{"compound": "non-crystalline InGaZnO4 formed by cooling at 3 kelvin per picosecond", "system": "Ga atom (bonded to 4 O; 3.36 Å from the defect) at an O vacancy holding two H (charge +2; as one H on metal and a hydroxyl; the missing O was bonded to 1 In, 1 Ga and 1 Zn; nearest metals In at 2.0 Å, Ga at 2.0 Å, Zn at 2.5 Å, Zn at 2.9 Å and Ga at 2.9 Å)", "method": "HSE06 on r²SCAN geometries", "remark": "such values missed their lab check; a learned potential made the glass", "⁷¹Ga QCC (C_Q) [MHz]": -11.2}